According to the study of adsorption in BEEF-vdW (on RPBE's structures), a (110) slab of full-Heusler MgPd2Sb has a standard deviation of the oxygen adsorption energy over the BEEF-vdW ensemble of 0.42 eV, a σ(E_ads) of CO from the BEEF-vdW ensemble of 0.13 eV and a BEEF-vdW ensemble uncertainty in the adsorption energy difference between O and CO of 0.38 eV.
At the HSE06+D3 level, ZrBrCl (P-3m1) shows an average volume per atom of 21.9 Å^3/atom.
At the r²SCAN level, ScO (Fm-3m) (no spin) shows an average volume per atom of 11.0 Å^3/atom.
At the HSE level, orthorhombic cerium thorium oxide (CeTh2O6) (Immm) shows a computed energy gap of 3.53 eV.